DFT results

Q: What does RPBE on r²SCAN geometries give for Ru diffusion via vacancies in hexagonal tantalum nitride (#187) (on N's site, paired with a vacancy of N) (remark: not checked against measurements; activation energies built on it missed their lab check)?
A: The migration energy in the (001) plane is 3.69 eV, the upper bound on the migration barrier for three-dimensional diffusion is 4.59 eV and the energy of the highest solute–vacancy exchange transition state above the lowest-energy solute–vacancy pair is 1.71 eV.

Task: estimate the r²SCAN result for Ru_i diffusion in ferroelectric orthorhombic hafnia (path: the lowest for long-range travel along one line, charge +2) (remark: not checked against measurements).
Answer: activation energy for migration 3.56 eV